First-principles data

Ti3MoAl4 [C2]
functional: DFT-r2SCAN
average of the 12 shortest interatomic distances from the Mo site: 2.833 angstrom